HSE06-D3(BJ)//r²SCAN+rVV10 predicts that the etch step COF2(g) → COF (on 1 Ge) + F (on 1 Ge) (COF2 breaking its C-F bond) on bare Ge(111), with adatoms and rest atoms (2×2) (1.66 nm² supercell) (remark: not checked against measurements; other bonds change too) has an energy barrier measured from an intermediate state of 0.69 eV, a transition-state energy minus the sum of the isolated reactant energies of 0.18 eV, an Ea (reverse) of 1.64 eV and a ΔE‡_overall (maximum of Ej − Ei with state j after state i) of 0.69 eV.
HSE06-D3(BJ)//r²SCAN+rVV10 gives the reaction N-SiH3* + N2H4 → N-SiH2(NHNH2)* + H2 (co-reactant's ligand exchange; following N-H* + SiH3(NiPr2) → N-SiH3* + HNiPr2; the grafted Si is bonded to one NH of the surface) on β-Si3N4(0001) with 6.0 NH2 and 6.0 NH per nm² (1.50 nm² cell) (remark: r2SCAN+rVV10 missed its lab check on barriers; a higher saddle may lie on the way; the saddle covers only a later part of the step) a transition-state energy above the adsorbed reactants of 1.34 eV and an energy of the activated complex with the isolated reactants taken as zero of 0.91 eV.
RPBE//r²SCAN+rVV10 gives the reaction O-VCl3* + H2O + H2O → O-VCl2(OH)* + HCl + H2O (co-reactant's ligand exchange; following O-H* + VCl4 → O-VCl3* + HCl; the grafted V is bonded to one O and one OH of the surface) on α-cristobalite SiO2(101) with 4.9 single silanols per nm² (1.63 nm² cell) (remark: r2SCAN+rVV10 missed its lab check on barriers) a transition-state energy relative to the adsorbed state of 0.82 eV, a ΔE‡ measured from the infinitely separated reactants of -0.10 eV, a backward barrier from the adsorbed products of 0.05 eV and an effective energy barrier including the desorption step (largest climb from any state to any later state) of 0.87 eV.
RPBE//r²SCAN+rVV10 predicts that the reaction Si-H* + SbCl3 → Si-SbCl2* + HCl (ligand exchange on a hydrogen-ended surface) on Si(100)-(2×1), with one H on each dimer atom (1.18 nm² cell) (remark: not checked against measurements; a lower path may exist) has a transition-state energy relative to the adsorbed state of 1.73 eV, a ΔE‡ measured from the infinitely separated reactants of 2.03 eV, a backward barrier from the adsorbed products of 1.16 eV and an effective energy barrier including the desorption step (largest climb from any state to any later state) of 2.03 eV.